Within EAM (force field), trigonal PtAuAg₂ (P3̄m1, trigonal) (3/3 superlattice) is found to have a modulus of rigidity (Hill average) of 42.65 GPa, a Hill Young's modulus E_H of 117.5 GPa, a Voigt-Reuss-Hill Poisson ratio ν_VRH of 0.378, a longitudinal sound velocity v_l (polycrystalline) of 3.711 km/s, a S-wave velocity of the polycrystalline material of 1.645 km/s and a Debye temperature from elastic constants of 219.3 K. tetragonal Mn₂Fe₄SnSi (P4/nmm, tetragonal) (2/2 superlattice) was studied in PET-OMat-S (machine-learned potential), where its modulus of rigidity (Hill average) equals 82.76 GPa, its Hill Young's modulus E_H equals 209.8 GPa, its Voigt-Reuss-Hill Poisson ratio ν_VRH equals 0.268, its longitudinal sound velocity v_l (polycrystalline) equals 5.620 km/s, its S-wave velocity of the polycrystalline material equals 3.164 km/s and its Debye temperature from elastic constants equals 457.1 K. Within MACE-MPA-0 (machine-learned potential), tetragonal Sc₃Ru₂Co (P4/mmm, tetragonal) is found to have a modulus of rigidity (Hill average) of 60.84 GPa, a Hill Young's modulus E_H of 158.9 GPa, a single-crystal elastic constant C11 of 258.1 GPa, a single-crystal elastic constant C12 of 74.90 GPa, a single-crystal elastic constant C13 of 75.64 GPa and a single-crystal elastic constant C33 of 257.5 GPa. Mo2Ni3Pt3 (R-3m) (1 + 1 superlattice) was studied in SevenNet-l3i5 (machine-learned potential), where its modulus of rigidity (Hill average) equals 78.16 GPa, its Hill Young's modulus E_H equals 211.3 GPa, its Voigt-Reuss-Hill Poisson ratio ν_VRH equals 0.352, its longitudinal sound velocity v_l (polycrystalline) equals 4.928 km/s, its S-wave velocity of the polycrystalline material equals 2.356 km/s and its Debye temperature from elastic constants equals 326.9 K. Within MACE-MPA-0 (machine-learned potential), CoIrPt2Cu2 (Cm) (2 + 2 superlattice) is found to have a modulus of rigidity (Hill average) of 78.93 GPa, a Hill Young's modulus E_H of 210.4 GPa, a Voigt-Reuss-Hill Poisson ratio ν_VRH of 0.333, a longitudinal sound velocity v_l (polycrystalline) of 4.505 km/s, a S-wave velocity of the polycrystalline material of 2.254 km/s and a Debye temperature from elastic constants of 314.7 K. Ca4Pt4AlCd (Pmmn) (2 + 2 superlattice) was studied in PET-OMAD-S (machine-learned potential), where its modulus of rigidity (Hill average) equals 33.82 GPa, its Hill Young's modulus E_H equals 89.10 GPa, its Voigt-Reuss-Hill Poisson ratio ν_VRH equals 0.317, its longitudinal sound velocity v_l (polycrystalline) equals 3.873 km/s, its S-wave velocity of the polycrystalline material equals 2.004 km/s and its Debye temperature from elastic constants equals 241.0 K. monoclinic La₄Se₃S₃ (Pm, monoclinic) (1/1 superlattice) was studied in PET-OMat-S (machine-learned potential), where its modulus of rigidity (Hill average) equals 21.31 GPa, its Hill Young's modulus E_H equals 56.45 GPa, its maximum phonon frequency at Γ (simulation cell) equals 277.0 cm^-1, its Voigt-Reuss-Hill Poisson ratio ν_VRH equals 0.325, its longitudinal sound velocity v_l (polycrystalline) equals 4.018 km/s and its S-wave velocity of the polycrystalline material equals 2.047 km/s. orthorhombic Ti₄Zn₂ON (Amm2, orthorhombic) (1/1 superlattice) was studied in SevenNet-0 (machine-learned potential), where its modulus of rigidity (Hill average) equals 60.45 GPa, its Hill Young's modulus E_H equals 159.9 GPa, its maximum phonon frequency at Γ (simulation cell) equals 514.5 cm^-1, its Voigt-Reuss-Hill Poisson ratio ν_VRH equals 0.323, its longitudinal sound velocity v_l (polycrystalline) equals 6.320 km/s and its S-wave velocity of the polycrystalline material equals 3.234 km/s. tetragonal PtMn₂Ni₂ (P4/m, tetragonal) (1/1 superlattice) was studied in PET-OMat-S (machine-learned potential), where its modulus of rigidity (Hill average) equals 67.98 GPa, its Hill Young's modulus E_H equals 177.4 GPa, its Voigt-Reuss-Hill Poisson ratio ν_VRH equals 0.305, its longitudinal sound velocity v_l (polycrystalline) equals 4.724 km/s, its S-wave velocity of the polycrystalline material equals 2.504 km/s and its Debye temperature from elastic constants equals 354.9 K. Within SevenNet-0 (machine-learned potential), orthorhombic IrNi₃ (Imm2, orthorhombic) is found to have a modulus of rigidity (Hill average) of 72.35 GPa, a Hill Young's modulus E_H of 197.1 GPa, a maximum phonon frequency at Γ (simulation cell) of 270.2 cm^-1, a Voigt-Reuss-Hill Poisson ratio ν_VRH of 0.362, a longitudinal sound velocity v_l (polycrystalline) of 5.109 km/s and a S-wave velocity of the polycrystalline material of 2.374 km/s. Al2SeSBrCl (Pm) (1 + 1 superlattice) was studied in rev-vdW-DF2, where its modulus of rigidity (Hill average) equals 13.68 GPa, its Hill Young's modulus E_H equals 34.86 GPa, its median energy of optical transitions equals 6.912 eV and its Voigt-Reuss-Hill Poisson ratio ν_VRH equals 0.274. Within PET-MAD-S 1.6 (machine-learned potential), Zr2WGe2 (P4/mbm) is found to have a modulus of rigidity (Hill average) of 99.30 GPa, a Hill Young's modulus E_H of 241.6 GPa, a single-crystal elastic constant C11 of 292.8 GPa, a single-crystal elastic constant C12 of 88.92 GPa, a single-crystal elastic constant C13 of 79.60 GPa and a single-crystal elastic constant C33 of 212.3 GPa. monoclinic TaNb₃Co₂Ni₂ (Cm, monoclinic) (2/2 superlattice) was studied in SevenNet-l3i5 (machine-learned potential), where its modulus of rigidity (Hill average) equals 40.54 GPa, its Hill Young's modulus E_H equals 114.8 GPa, its Voigt-Reuss-Hill Poisson ratio ν_VRH equals 0.416, its longitudinal sound velocity v_l (polycrystalline) equals 5.274 km/s, its S-wave velocity of the polycrystalline material equals 2.000 km/s and its Debye temperature from elastic constants equals 278.7 K. Within PET-OMat-S (machine-learned potential), hexagonal Pu₂Ir₃Rh₃B₄ (P6/mmm, hexagonal) (1/1 superlattice) is found to have a modulus of rigidity (Hill average) of 119.2 GPa, a Hill Young's modulus E_H of 303.4 GPa, a single-crystal elastic constant C11 of 382.3 GPa, a single-crystal elastic constant C12 of 139.4 GPa, a single-crystal elastic constant C13 of 147.5 GPa and a single-crystal elastic constant C33 of 370.6 GPa. tetragonal BaSrSe₄Te₂ (P4̄, tetragonal) (1/1 superlattice) was studied in MACE-MPA-0 (machine-learned potential), where its modulus of rigidity (Hill average) equals 12.48 GPa, its Hill Young's modulus E_H equals 32.69 GPa, its maximum phonon frequency at Γ (simulation cell) equals 192.0 cm^-1, its Voigt-Reuss-Hill Poisson ratio ν_VRH equals 0.309, its longitudinal sound velocity v_l (polycrystalline) equals 2.870 km/s and its S-wave velocity of the polycrystalline material equals 1.509 km/s. Within PET-OMAD-S (machine-learned potential), BaSrO2 (P-6m2) (1 + 1 superlattice) is found to have a modulus of rigidity (Hill average) of 36.71 GPa, a Hill Young's modulus E_H of 95.24 GPa, a Voigt-Reuss-Hill Poisson ratio ν_VRH of 0.297, a longitudinal sound velocity v_l (polycrystalline) of 4.675 km/s, a S-wave velocity of the polycrystalline material of 2.511 km/s and a Debye temperature from elastic constants of 316.6 K. Within PET-OMat-S (machine-learned potential), monoclinic HfZrCuAgSn₄ (Pm, monoclinic) (2/2 superlattice) is found to have a modulus of rigidity (Hill average) of 39.61 GPa, a Hill Young's modulus E_H of 103.3 GPa, a Voigt-Reuss-Hill Poisson ratio ν_VRH of 0.304, a longitudinal sound velocity v_l (polycrystalline) of 3.946 km/s, a S-wave velocity of the polycrystalline material of 2.093 km/s and a Debye temperature from elastic constants of 252.3 K. La2Ce2Au3Ga (Pmm2) (1 + 1 superlattice) was studied in PET-OMat-S (machine-learned potential), where its modulus of rigidity (Hill average) equals 9.15 GPa, its Hill Young's modulus E_H equals 25.92 GPa, its maximum phonon frequency at Γ (simulation cell) equals 142.2 cm^-1, its Voigt-Reuss-Hill Poisson ratio ν_VRH equals 0.417, its longitudinal sound velocity v_l (polycrystalline) equals 2.619 km/s and its S-wave velocity of the polycrystalline material equals 0.990 km/s. Within MACE-MPA-0 (machine-learned potential), rhombohedral Sc₄Ir₂CoNi (R3̄m, rhombohedral) (1/1 superlattice) is found to have a modulus of rigidity (Hill average) of 56.89 GPa, a Hill Young's modulus E_H of 150.4 GPa, a Voigt-Reuss-Hill Poisson ratio ν_VRH of 0.322, a longitudinal sound velocity v_l (polycrystalline) of 5.000 km/s, a S-wave velocity of the polycrystalline material of 2.564 km/s and a Debye temperature from elastic constants of 336.8 K. Within MACE-MPA-0 (machine-learned potential), rhombohedral Ca₂Co₃Pb (R3̄m, rhombohedral) is found to have a modulus of rigidity (Hill average) of 29.38 GPa, a Hill Young's modulus E_H of 76.90 GPa, a single-crystal elastic constant C11 of 126.9 GPa, a single-crystal elastic constant C12 of 62.84 GPa, a single-crystal elastic constant C13 of 39.96 GPa and a single-crystal elastic constant C33 of 85.24 GPa. rhombohedral Lu₄Sb₂BiAs (R3̄m, rhombohedral) (1/1 superlattice) was studied in PET-MAD-S 1.6 (machine-learned potential), where its modulus of rigidity (Hill average) equals 42.81 GPa, its Hill Young's modulus E_H equals 105.5 GPa, its single-crystal elastic constant C11 equals 122.4 GPa, its single-crystal elastic constant C12 equals 31.85 GPa, its single-crystal elastic constant C13 equals 45.19 GPa and its single-crystal elastic constant C33 equals 103.4 GPa. Within PET-OMAD-S (machine-learned potential), AgAl2S3Br (Cm) is found to have a modulus of rigidity (Hill average) of 16.02 GPa, a Hill Young's modulus E_H of 41.61 GPa, a maximum phonon frequency at Γ (simulation cell) of 459.2 cm^-1, a Voigt-Reuss-Hill Poisson ratio ν_VRH of 0.299, a longitudinal sound velocity v_l (polycrystalline) of 4.009 km/s and a S-wave velocity of the polycrystalline material of 2.148 km/s. Na2SrS2 (P-3m1) was studied in PET-OMat-S (machine-learned potential), where its modulus of rigidity (Hill average) equals 22.41 GPa, its Hill Young's modulus E_H equals 55.61 GPa, its single-crystal elastic constant C11 equals 65.98 GPa, its single-crystal elastic constant C12 equals 21.97 GPa, its single-crystal elastic constant C13 equals 22.96 GPa and its single-crystal elastic constant C33 equals 55.12 GPa. orthorhombic Zn₄S₂TeSe (P222₁, orthorhombic) (2/2 superlattice) was studied in PET-OMat-S (machine-learned potential), where its modulus of rigidity (Hill average) equals 27.95 GPa, its Hill Young's modulus E_H equals 72.10 GPa, its Voigt-Reuss-Hill Poisson ratio ν_VRH equals 0.290, its longitudinal sound velocity v_l (polycrystalline) equals 4.450 km/s, its S-wave velocity of the polycrystalline material equals 2.421 km/s and its Debye temperature from elastic constants equals 282.1 K. Within PET-MAD-S 1.6 (machine-learned potential), orthorhombic BeCu₂SiSe₄ (Amm2, orthorhombic) is found to have a modulus of rigidity (Hill average) of 32.72 GPa, a Hill Young's modulus E_H of 84.76 GPa, a Voigt-Reuss-Hill Poisson ratio ν_VRH of 0.295, a longitudinal sound velocity v_l (polycrystalline) of 4.727 km/s, a S-wave velocity of the polycrystalline material of 2.548 km/s and a Debye temperature from elastic constants of 313.1 K. trigonal Mg₂CrMoN₄ (P3̄m1, trigonal) (2/2 superlattice) was studied in PET-OMat-S (machine-learned potential), where its modulus of rigidity (Hill average) equals 177.7 GPa, its Hill Young's modulus E_H equals 424.4 GPa, its Voigt-Reuss-Hill Poisson ratio ν_VRH equals 0.194, its longitudinal sound velocity v_l (polycrystalline) equals 9.101 km/s, its S-wave velocity of the polycrystalline material equals 5.606 km/s and its Debye temperature from elastic constants equals 876.5 K. Within MACE-MPA-0 (machine-learned potential), tetragonal K₂TiCl₅ (P4/mmm, tetragonal) is found to have a modulus of rigidity (Hill average) of 4.63 GPa, a Hill Young's modulus E_H of 12.62 GPa, a single-crystal elastic constant C11 of 30.11 GPa, a single-crystal elastic constant C12 of 2.16 GPa, a single-crystal elastic constant C13 of 7.43 GPa and a single-crystal elastic constant C33 of 51.93 GPa. Within MACE-MPA-0 (machine-learned potential), orthorhombic Ti₂Fe₃Pt₃ (Pmmm, orthorhombic) is found to have a modulus of rigidity (Hill average) of 91.60 GPa, a Hill Young's modulus E_H of 238.6 GPa, a maximum phonon frequency at Γ (simulation cell) of 254.3 cm^-1, a Voigt-Reuss-Hill Poisson ratio ν_VRH of 0.303, a longitudinal sound velocity v_l (polycrystalline) of 5.063 km/s and a S-wave velocity of the polycrystalline material of 2.694 km/s. Within LDA, cubic MgVIrZn (F4̄3m, cubic) is found to have a modulus of rigidity (Hill average) of 56.73 GPa, a Hill Young's modulus E_H of 153.9 GPa, a single-crystal elastic constant C11 of 215.4 GPa, a single-crystal elastic constant C12 of 160.2 GPa, a single-crystal elastic constant C44 of 91.47 GPa and a maximum phonon frequency at Γ (simulation cell) of 341.1 cm^-1. Within MACE-MPA-0 (machine-learned potential), tetragonal SmCoGe (P4/nmm, tetragonal) is found to have a modulus of rigidity (Hill average) of 43.04 GPa, a Hill Young's modulus E_H of 108.9 GPa, a single-crystal elastic constant C11 of 154.3 GPa, a single-crystal elastic constant C12 of 40.22 GPa, a single-crystal elastic constant C13 of 56.14 GPa and a single-crystal elastic constant C33 of 95.05 GPa. Within SevenNet-l3i5 (machine-learned potential), monoclinic Ca₂AuO₃ (C2/m, monoclinic) is found to have a modulus of rigidity (Hill average) of 37.85 GPa, a Hill Young's modulus E_H of 98.20 GPa, a maximum phonon frequency at Γ (simulation cell) of 493.7 cm^-1, a Voigt-Reuss-Hill Poisson ratio ν_VRH of 0.297, a longitudinal sound velocity v_l (polycrystalline) of 4.582 km/s and a S-wave velocity of the polycrystalline material of 2.462 km/s. Within PET-MAD-S 1.6 (machine-learned potential), monoclinic Ba₂Au₂GaSn (P2₁/c, monoclinic) (2/2 superlattice) is found to have a modulus of rigidity (Hill average) of 17.87 GPa, a Hill Young's modulus E_H of 46.32 GPa, a Voigt-Reuss-Hill Poisson ratio ν_VRH of 0.296, a longitudinal sound velocity v_l (polycrystalline) of 2.676 km/s, a S-wave velocity of the polycrystalline material of 1.442 km/s and a Debye temperature from elastic constants of 158.6 K.